Relaxed structures from a DFT study of Mg on C's site next to N on C's site in C (Fd-3m)

They can include metastable forms, forms that only their symmetry keeps from distorting, and reference structures, such as a clean host or a free molecule. Many lattices were held, and may come from another functional. Learned potentials proposed many of the starting structures, and made any amorphous part.

A supercell with the defect (214 C, 1 Mg and 1 N atoms, charge +1, net moment 2 μB), relaxed in HSE06:
216
Lattice="0 0 10.6793 0 -10.6793 0 10.6793 0 0" pbc="T T T"
C 4.191 -6.861 0.278
N 2.052 -4.721 0.271
C 0.442 -10.235 0.444
C 4.007 -10.239 0.443
C 7.572 -10.241 0.444
C 2.228 -8.464 0.447
C 5.82 -8.49 0.443
C 9.345 -8.454 0.445
C 0.443 -6.661 0.45
C 7.569 -6.676 0.443
C 5.794 -4.897 0.447
C 9.338 -4.891 0.441
C 0.409 -3.078 0.436
C 3.991 -3.112 0.45
C 7.566 -3.111 0.444
C 2.221 -1.328 0.441
C 5.784 -1.335 0.445
C 9.337 -1.327 0.442
C 3.116 -9.351 1.336
C 6.691 -9.361 1.335
C 10.222 -9.357 1.334
C 1.313 -7.591 1.346
C 4.93 -7.6 1.326
C 8.456 -7.566 1.335
Mg 3.089 -5.761 1.307
C 6.681 -5.786 1.336
C 10.227 -5.783 1.333
C 1.29 -3.96 1.295
C 4.921 -3.983 1.346
C 8.453 -4.002 1.334
C 3.113 -2.217 1.333
C 6.687 -2.212 1.334
C 10.217 -2.208 1.331
C 1.332 -0.444 1.334
C 4.896 -0.446 1.335
C 8.454 -0.445 1.334
C 2.223 -10.239 2.226
C 5.789 -10.239 2.226
C 9.339 -10.24 2.226
C 0.416 -8.484 2.229
C 4.006 -8.467 2.225
C 7.569 -8.459 2.226
C 5.798 -6.675 2.225
C 9.341 -6.676 2.226
C 0.443 -4.9 2.211
C 7.569 -4.893 2.226
C 2.23 -3.112 2.211
C 5.814 -3.086 2.229
C 9.342 -3.111 2.223
C 0.441 -1.332 2.223
C 4.007 -1.332 2.226
C 7.571 -1.329 2.225
C 2.059 -6.86 2.41
C 4.19 -4.73 2.409
C 1.33 -9.357 3.121
C 4.897 -9.349 3.117
C 8.454 -9.347 3.117
C 3.106 -7.6 3.149
C 6.679 -7.567 3.117
C 10.224 -7.57 3.12
C 1.313 -5.797 3.141
C 4.93 -5.776 3.149
C 8.456 -5.785 3.116
C 3.127 -3.983 3.14
C 6.687 -4 3.121
C 10.237 -4.002 3.109
C 1.332 -2.227 3.11
C 4.9 -2.214 3.12
C 8.456 -2.223 3.116
C 3.115 -0.446 3.116
C 6.678 -0.445 3.117
C 10.232 -0.447 3.116
C 0.441 -10.241 4.008
C 4.006 -10.239 4.009
C 7.565 -10.235 4.006
C 2.223 -8.49 4.04
C 5.786 -8.456 4.006
C 9.34 -8.459 4.009
C 0.416 -6.679 4.034
C 4.006 -6.676 4.017
C 7.569 -6.676 4.009
C 2.228 -4.898 4.014
C 5.82 -4.893 4.039
C 9.345 -4.895 4.004
C 0.446 -3.116 4.001
C 4.01 -3.086 4.034
C 7.571 -3.111 4.008
C 2.225 -1.335 4.004
C 5.789 -1.33 4.009
C 9.345 -1.335 4.005
C 3.115 -9.361 4.911
C 6.676 -9.345 4.895
C 10.233 -9.346 4.896
C 1.33 -7.571 4.907
C 4.897 -7.567 4.899
C 8.454 -7.567 4.897
C 3.116 -5.786 4.901
C 6.691 -5.785 4.911
C 10.222 -5.785 4.907
C 1.334 -4.004 4.895
C 4.901 -4 4.907
C 8.457 -4.002 4.895
C 3.115 -2.212 4.907
C 6.677 -2.223 4.896
C 10.234 -2.225 4.892
C 1.333 -0.448 4.895
C 4.897 -0.445 4.897
C 8.455 -0.445 4.895
C 2.224 -10.241 5.792
C 5.786 -10.235 5.785
C 9.343 -10.235 5.785
C 0.441 -8.458 5.791
C 4.006 -8.459 5.789
C 7.565 -8.456 5.785
C 2.223 -6.676 5.789
C 5.789 -6.676 5.789
C 9.339 -6.675 5.79
C 0.442 -4.894 5.785
C 4.007 -4.893 5.789
C 7.572 -4.894 5.791
C 2.224 -3.111 5.785
C 5.788 -3.111 5.791
C 9.344 -3.113 5.782
C 0.443 -1.335 5.782
C 4.006 -1.329 5.79
C 7.565 -1.334 5.785
C 1.333 -9.345 6.677
C 4.897 -9.347 6.674
C 8.455 -9.345 6.674
C 3.115 -7.566 6.675
C 6.678 -7.567 6.674
C 10.232 -7.566 6.676
C 1.332 -5.784 6.673
C 4.896 -5.785 6.675
C 8.454 -5.784 6.674
C 3.114 -4.002 6.673
C 6.675 -4.002 6.677
C 10.23 -4.001 6.67
C 1.332 -2.221 6.67
C 4.896 -2.223 6.676
C 8.453 -2.223 6.673
C 3.114 -0.445 6.674
C 6.675 -0.445 6.674
C 10.233 -0.444 6.673
C 0.443 -10.232 7.564
C 4.006 -10.24 7.558
C 7.565 -10.235 7.563
C 2.225 -8.454 7.565
C 5.789 -8.459 7.559
C 9.345 -8.455 7.564
C 0.441 -6.672 7.562
C 4.007 -6.676 7.561
C 7.571 -6.675 7.558
C 2.221 -4.891 7.558
C 5.784 -4.895 7.565
C 9.337 -4.892 7.556
C 0.438 -3.108 7.555
C 4.003 -3.111 7.561
C 7.562 -3.113 7.564
C 2.222 -1.327 7.556
C 5.785 -1.335 7.564
C 9.342 -1.332 7.562
C 3.115 -9.357 8.441
C 4.9 -7.57 8.443
C 3.113 -5.783 8.447
C 6.687 -5.785 8.441
C 10.217 -5.781 8.437
C 1.325 -3.995 8.435
C 3.112 -2.208 8.437
C 10.23 -2.22 8.449
C 6.677 -9.346 8.453
C 10.234 -9.342 8.454
C 1.332 -7.559 8.456
C 8.456 -7.566 8.452
C 4.89 -4.002 8.456
C 8.45 -4.001 8.45
C 6.673 -2.224 8.454
C 1.332 -0.441 8.45
C 4.896 -0.447 8.452
C 8.453 -0.444 8.453
C 2.224 -10.235 9.341
C 5.788 -10.241 9.34
C 9.344 -10.232 9.342
C 0.446 -8.451 9.345
C 4.01 -8.484 9.315
C 7.571 -8.458 9.34
C 2.23 -6.661 9.342
C 5.815 -6.679 9.315
C 9.342 -6.672 9.34
C 0.409 -4.886 9.308
C 3.991 -4.9 9.342
C 7.566 -4.894 9.341
C 2.216 -3.078 9.308
C 5.781 -3.116 9.345
C 9.335 -3.108 9.337
C 0.438 -1.325 9.337
C 4.003 -1.332 9.34
C 7.562 -1.335 9.342
C 4.902 -9.357 10.23
C 1.334 -9.345 10.233
C 8.457 -9.345 10.232
C 3.127 -7.591 10.212
C 6.688 -7.571 10.229
C 10.236 -7.559 10.231
C 4.921 -5.797 10.212
C 8.453 -5.784 10.231
C 1.29 -5.745 10.19
C 3.075 -3.96 10.19
C 6.675 -4.004 10.233
C 10.216 -3.995 10.224
C 1.325 -2.206 10.224
C 4.89 -2.227 10.231
C 8.45 -2.221 10.231
C 3.114 -0.444 10.231
C 6.675 -0.448 10.232
C 10.23 -0.441 10.231

A supercell with the defect (214 C, 1 Mg and 1 N atoms, charge +1), relaxed in HSE06:
216
Lattice="0 0 10.6793 0 -10.6793 0 10.6793 0 0" pbc="T T T"
C 4.234 -6.903 0.231
N 2.057 -4.727 0.277
C 0.442 -10.235 0.446
C 4.007 -10.24 0.444
C 7.573 -10.242 0.445
C 5.824 -8.493 0.44
C 9.346 -8.454 0.446
C 7.57 -6.676 0.444
C 9.339 -4.891 0.443
C 0.412 -3.082 0.439
C 7.565 -3.112 0.446
C 2.221 -1.329 0.443
C 5.784 -1.336 0.446
C 9.338 -1.328 0.444
C 2.228 -8.463 0.451
C 0.444 -6.66 0.452
C 5.793 -4.897 0.451
C 3.991 -3.113 0.452
Mg 3.133 -5.808 1.241
C 3.117 -9.351 1.337
C 6.692 -9.362 1.337
C 10.224 -9.355 1.337
C 4.93 -7.6 1.333
C 8.457 -7.566 1.336
C 6.681 -5.786 1.337
C 10.228 -5.782 1.335
C 1.296 -3.965 1.3
C 8.453 -4.003 1.336
C 3.113 -2.219 1.335
C 6.685 -2.214 1.337
C 10.219 -2.209 1.333
C 1.333 -0.444 1.336
C 4.896 -0.447 1.336
C 8.455 -0.445 1.335
C 1.317 -7.583 1.351
C 4.913 -3.987 1.352
C 2.223 -10.238 2.228
C 5.789 -10.239 2.227
C 9.34 -10.239 2.227
C 0.42 -8.479 2.231
C 4.003 -8.465 2.228
C 7.569 -8.458 2.227
C 5.796 -6.672 2.228
C 9.342 -6.676 2.228
C 0.446 -4.901 2.215
C 7.569 -4.893 2.228
C 2.231 -3.115 2.215
C 5.809 -3.09 2.23
C 9.342 -3.111 2.224
C 0.442 -1.333 2.224
C 4.006 -1.333 2.228
C 7.57 -1.33 2.227
C 2.077 -6.832 2.402
C 4.159 -4.751 2.399
C 1.332 -9.354 3.122
C 4.897 -9.348 3.118
C 8.455 -9.347 3.118
C 6.678 -7.566 3.118
C 10.225 -7.568 3.122
C 1.314 -5.797 3.145
C 8.456 -5.785 3.117
C 3.128 -3.984 3.144
C 6.685 -4.001 3.122
C 10.237 -4.002 3.111
C 1.333 -2.227 3.111
C 4.898 -2.216 3.122
C 8.456 -2.223 3.117
C 3.115 -0.446 3.117
C 6.677 -0.445 3.118
C 10.233 -0.446 3.117
C 3.104 -7.594 3.152
C 4.925 -5.772 3.152
C 0.442 -10.24 4.009
C 4.005 -10.238 4.01
C 7.565 -10.235 4.007
C 2.224 -8.486 4.04
C 5.786 -8.455 4.007
C 9.341 -8.458 4.01
C 0.417 -6.676 4.036
C 4.006 -6.675 4.02
C 7.569 -6.675 4.01
C 2.226 -4.896 4.016
C 5.816 -4.894 4.04
C 9.345 -4.895 4.006
C 0.446 -3.116 4.003
C 4.006 -3.087 4.035
C 7.57 -3.112 4.009
C 2.225 -1.335 4.006
C 5.788 -1.331 4.009
C 9.345 -1.335 4.006
C 3.115 -9.36 4.912
C 6.676 -9.345 4.896
C 10.233 -9.346 4.897
C 1.33 -7.57 4.908
C 4.897 -7.567 4.901
C 8.454 -7.567 4.898
C 3.115 -5.785 4.902
C 6.69 -5.784 4.912
C 10.222 -5.785 4.909
C 1.334 -4.004 4.897
C 4.9 -4 4.908
C 8.457 -4.002 4.896
C 3.115 -2.212 4.909
C 6.676 -2.224 4.897
C 10.234 -2.224 4.894
C 1.333 -0.447 4.896
C 4.897 -0.445 4.898
C 8.455 -0.445 4.896
C 2.225 -10.241 5.792
C 5.787 -10.235 5.785
C 9.344 -10.235 5.786
C 0.442 -8.458 5.791
C 4.006 -8.459 5.79
C 7.566 -8.456 5.785
C 2.223 -6.676 5.79
C 5.79 -6.676 5.79
C 9.339 -6.675 5.791
C 0.441 -4.893 5.787
C 4.006 -4.893 5.79
C 7.572 -4.894 5.792
C 2.223 -3.111 5.787
C 5.788 -3.111 5.791
C 9.344 -3.113 5.783
C 0.443 -1.335 5.783
C 4.005 -1.329 5.791
C 7.565 -1.334 5.786
C 1.332 -9.345 6.678
C 4.898 -9.349 6.674
C 8.455 -9.345 6.675
C 3.115 -7.566 6.676
C 6.679 -7.567 6.674
C 10.232 -7.566 6.677
C 1.332 -5.784 6.674
C 4.897 -5.785 6.676
C 8.455 -5.784 6.675
C 3.114 -4.002 6.674
C 6.676 -4.002 6.677
C 10.23 -4.001 6.672
C 1.332 -2.221 6.672
C 4.896 -2.223 6.677
C 8.454 -2.223 6.674
C 3.114 -0.445 6.675
C 6.676 -0.446 6.675
C 10.233 -0.444 6.674
C 0.444 -10.232 7.565
C 4.007 -10.242 7.558
C 7.566 -10.236 7.564
C 2.225 -8.455 7.565
C 5.791 -8.461 7.558
C 9.346 -8.455 7.565
C 0.441 -6.672 7.562
C 4.007 -6.677 7.56
C 7.572 -6.676 7.558
C 2.221 -4.89 7.558
C 5.785 -4.895 7.565
C 9.337 -4.892 7.558
C 0.438 -3.108 7.556
C 4.003 -3.111 7.562
C 7.563 -3.113 7.565
C 2.223 -1.327 7.558
C 5.785 -1.336 7.565
C 9.343 -1.333 7.563
C 3.114 -9.359 8.44
C 4.903 -7.572 8.439
C 3.113 -5.783 8.445
C 6.69 -5.784 8.44
C 10.218 -5.781 8.438
C 1.325 -3.994 8.437
C 3.112 -2.208 8.438
C 6.678 -9.348 8.453
C 10.235 -9.343 8.455
C 1.332 -7.56 8.456
C 8.458 -7.566 8.452
C 4.891 -4.002 8.456
C 8.451 -4.001 8.452
C 6.673 -2.225 8.455
C 10.23 -2.22 8.451
C 1.332 -0.441 8.452
C 4.897 -0.448 8.452
C 8.454 -0.444 8.454
C 2.224 -10.236 9.342
C 5.79 -10.243 9.34
C 9.345 -10.233 9.344
C 0.447 -8.451 9.347
C 4.014 -8.49 9.309
C 7.574 -8.46 9.34
C 2.229 -6.659 9.34
C 5.821 -6.683 9.309
C 9.343 -6.673 9.341
C 0.409 -4.885 9.309
C 3.99 -4.899 9.34
C 7.566 -4.894 9.342
C 2.216 -3.079 9.309
C 5.781 -3.116 9.347
C 9.336 -3.108 9.339
C 0.439 -1.326 9.339
C 4.003 -1.333 9.341
C 7.563 -1.336 9.344
C 4.903 -9.361 10.229
C 1.335 -9.344 10.235
C 8.459 -9.346 10.233
C 3.124 -7.595 10.206
C 6.691 -7.573 10.229
C 10.237 -7.559 10.233
C 4.926 -5.793 10.206
C 8.454 -5.784 10.233
C 1.29 -5.744 10.191
C 3.074 -3.96 10.192
C 6.675 -4.004 10.235
C 10.217 -3.995 10.226
C 1.326 -2.207 10.226
C 4.889 -2.228 10.233
C 8.451 -2.222 10.232
C 3.114 -0.444 10.233
C 6.676 -0.449 10.233
C 10.231 -0.441 10.232
